AlGaSc3N5 [Imm2, #44]
functional: PBEsol
minimum optical phonon frequency ω_min at the Γ point (imaginary modes negative): 81.64 cm⁻¹

RbCsO [R3m, #160]
functional: LDA
remark: doubtful: it relaxed to a cell whose proportions differ from the given one's by over 8%
minimum optical phonon frequency ω_min at the Γ point (imaginary modes negative): 72.89 cm⁻¹

Al4NiRh2Ru [P4mm, #99]
functional: SevenNet-0 (machine-learned potential)
minimum optical phonon frequency ω_min at the Γ point (imaginary modes negative): 69.70 cm⁻¹

La3Cu2Sn2 [Immm]
functional: PBEsol
minimum optical phonon frequency ω_min at the Γ point (imaginary modes negative): 32.82 cm⁻¹

Hf2TiSiC4 [P3m1]
functional: MACE-MPA-0 (machine-learned potential)
remark: doubtful: it relaxed to a cell whose proportions differ from the given one's by over 8%
minimum optical phonon frequency ω_min at the Γ point (imaginary modes negative): 61.06 cm⁻¹

Hg2CuBS4 [I-4, #82]
functional: PBEsol
minimum optical phonon frequency ω_min at the Γ point (imaginary modes negative): 34.92 cm⁻¹

Fe4Pt5 [I4/mmm]
functional: PET-OMat-S (machine-learned potential)
minimum optical phonon frequency ω_min at the Γ point (imaginary modes negative): 67.35 cm⁻¹

Ga5CuTi4 [P4/m, #83]
functional: PBEsol
minimum optical phonon frequency ω_min at the Γ point (imaginary modes negative): 93.25 cm⁻¹